First-principles data

[r2SCAN+D3(BJ)] Zr3Ge2 (space group P4/mbm): near-Fermi-level density of states (DOS, window half-width ≈ 0.4 eV) = 0.670 states/eV per atom
[hybrid DFT (HSE06)] ScZrSi (space group P4/nmm), (100) slab, film 16.0 angstroms in thickness: theoretical energy band gap = 0.00 eV
[PBEsol+DMFT] Fe3Al (space group P63/mmc), (10-11) surface, 9.0 Å film: maximum dynamically screened moment of a d shell in the paramagnetic state = 2.314 μ_B, largest instantaneous d-shell magnetic moment = 2.609 μ_B, quasiparticle mass renormalization = 4.449
[DFT (PBEsol)] CsFeGaF6 (space group P312), neutral oxygen interstitial (O_i), periodic cell with 27 atoms: net spin magnetic moment per cell = 14 μ_B, largest local spin magnetic moment μ_spin = 3.788 μ_B